{"formula": "cubic Ge(100) covered by orthorhombic PtF4(100)", "xc": "r²SCAN+rVV10 with HSE06 band edges", "valence band offset ΔE_v (positive if lower in the substrate) [eV]": -1.92, "conduction band offset ΔE_c (positive if lower in the substrate) [eV]": 0.715}
{"formula": "cubic LaAlO3(110) covered by tetragonal CuInS2(110)", "xc": "r²SCAN+rVV10 with HSE06 band edges", "valence band offset ΔE_v (positive if lower in the substrate) [eV]": 2.31, "conduction band offset ΔE_c (positive if lower in the substrate) [eV]": -1.37}
{"formula": "monoclinic V2O5(001) covered by hexagonal MoS2(0001)", "xc": "r²SCAN+rVV10 with HSE06 band edges", "valence band offset ΔE_v (positive if lower in the substrate) [eV]": 2.53, "conduction band offset ΔE_c (positive if lower in the substrate) [eV]": 1.15}
{"formula": "orthorhombic Si2N2O(110) covered by monoclinic ScNbO4(110), lattice match 2", "xc": "r²SCAN+rVV10 with HSE06 band edges", "valence band offset ΔE_v (positive if lower in the substrate) [eV]": -1.41, "conduction band offset ΔE_c (positive if lower in the substrate) [eV]": -2.92}
{"formula": "HfO2(110) (Pca2_1) covered by cubic Lu2O3(110)", "xc": "r²SCAN+rVV10 with HSE06 band edges", "valence band offset ΔE_v (positive if lower in the substrate) [eV]": -0.0295, "conduction band offset ΔE_c (positive if lower in the substrate) [eV]": -0.354}
{"formula": "cubic InSb(110) covered by tetragonal BAsO4(100)", "xc": "r²SCAN+rVV10 with HSE06 band edges", "valence band offset ΔE_v (positive if lower in the substrate) [eV]": -6.48, "conduction band offset ΔE_c (positive if lower in the substrate) [eV]": 0.171}
{"formula": "cubic CdSe(110) covered by tetragonal CdGeAs2(101)", "xc": "r²SCAN+rVV10 with HSE06 band edges", "valence band offset ΔE_v (positive if lower in the substrate) [eV]": 0.747, "conduction band offset ΔE_c (positive if lower in the substrate) [eV]": -0.190}
{"formula": "tetragonal SrCu2O2(100) covered by cubic Si(110)", "xc": "r²SCAN+rVV10 with HSE06 band edges", "valence band offset ΔE_v (positive if lower in the substrate) [eV]": 1.02, "conduction band offset ΔE_c (positive if lower in the substrate) [eV]": -0.958}
{"formula": "hexagonal MoSe2(0001) covered by rhombohedral RbNdSe2(0001)", "xc": "r²SCAN+rVV10 with HSE06 band edges", "remark": "4f levels left out", "valence band offset ΔE_v (positive if lower in the substrate) [eV]": 1.08, "conduction band offset ΔE_c (positive if lower in the substrate) [eV]": 2.18}
{"formula": "tetragonal CuGaS2(110) covered by orthorhombic Sr2SnS4(100)", "xc": "r²SCAN+rVV10 with HSE06 band edges", "valence band offset ΔE_v (positive if lower in the substrate) [eV]": -1.31, "conduction band offset ΔE_c (positive if lower in the substrate) [eV]": 0.0895}
{"formula": "P4mm PbTiO3(210) on Pm-3m Mg3NF3(100)", "xc": "r²SCAN+rVV10 with HSE06 band edges", "valence band offset ΔE_v (positive if lower in the substrate) [eV]": 0.403, "conduction band offset ΔE_c (positive if lower in the substrate) [eV]": -2.22}
{"formula": "F-43m AlP(110) on R-3m KLaO2(10-14)", "xc": "r²SCAN+rVV10 with HSE06 band edges", "valence band offset ΔE_v (positive if lower in the substrate) [eV]": 1.78, "conduction band offset ΔE_c (positive if lower in the substrate) [eV]": -1.09}
{"formula": "cubic InAs(110) covered by rhombohedral LaAlO3(11-20)", "xc": "r²SCAN+rVV10 with HSE06 band edges", "valence band offset ΔE_v (positive if lower in the substrate) [eV]": -2.92, "conduction band offset ΔE_c (positive if lower in the substrate) [eV]": 2.03}
{"formula": "cubic Sr3BiN(100) covered by cubic SrO(100)", "xc": "r²SCAN+rVV10 with HSE06 band edges", "valence band offset ΔE_v (positive if lower in the substrate) [eV]": -3.27, "conduction band offset ΔE_c (positive if lower in the substrate) [eV]": 0.784}
{"formula": "F-43m AlP(110) on I-42d CuInS2(110), fit 2", "xc": "r²SCAN+rVV10 with HSE06 band edges", "valence band offset ΔE_v (positive if lower in the substrate) [eV]": -0.494, "conduction band offset ΔE_c (positive if lower in the substrate) [eV]": 0.583}
{"formula": "cubic InAs(110) covered by tetragonal CuInTe2(110)", "xc": "r²SCAN+rVV10 with HSE06 band edges", "valence band offset ΔE_v (positive if lower in the substrate) [eV]": 0.179, "conduction band offset ΔE_c (positive if lower in the substrate) [eV]": 0.719}